Computed values

According to r2SCAN, neutral antisite cobalt on the germanium sublattice (Co_Ge) in ordered CoGe0.375Si0.625 in #146 (64-site supercell) (remark: doubtful: the result may have an error that comes from the set-up or the analysis) has a mean outward shift of the defect site's first shell of neighbours of -0.019 Å.
At the r2SCAN level, a neutral arsenic vacancy (V_As) in Zn4CsP2As in #123 (32-site supercell) shows a mean outward shift of the defect site's first shell of neighbours of -0.232 Å and a largest shift of a host atom of 0.253 Å.